Simulation summary

Compound, Space group, Case, Theory, Sb quadrupole coupling constant [mm/s], Electric field gradient (EFG) V_zz at antimony nuclei [×10²¹ V/m²]
U3Pt3Sb4, I-43d, 121Sb Mössbauer effect, r²SCAN, 7.75, -17.7